Computed values

1. Rb₂MoOCl₅ (space group I4mm), biaxially strained by +2% in the (110) plane: DFT (PBEsol) (remark: doubtful) hole mass (harmonic mean over directions) 2.144 m_e
2. KP₃O₈ (space group C2/m): DD-r²SCANH computed band gap 9.4 eV
3. Fe₅Co₆In (space group Immm), biaxially strained by -0.8% in the (001) plane: HISS computed band gap 0.0 eV
4. Sr₃As₂ (space group Fdd2): HISS computed band gap 1.7 eV
5. Ba₂SrZr₂TiO₉ (space group P3̄m1): DFT (PBEsol) volume 14 Å³ per atom
6. MgZr₃N₄ (space group Pm3̄m): HISS+SOC density of states within about 0.2 eV of the Fermi level 0.129 states/eV per atom, shear modulus (Hill average) 184.8 GPa, Young's modulus (Hill average) 449.5 GPa, elastic constant C11 511.4 GPa, elastic constant C12 140.1 GPa, elastic constant C44 184.3 GPa
7. La4TiAsTe2 (space group P2/m): DFT (r2SCAN) density 5.841 g/cm³, mean distance to the nearest neighbour 3.095 Å, lattice constant a 7.930 Å, lattice constant b 4.346 Å, lattice constant c 8.004 Å, β of the conventional cell 105.8 °
8. SrCaNi8Sn4 (space group I422): PBEsol+SOC density of states within about 0.4 eV of the Fermi level 0.748 states/eV per atom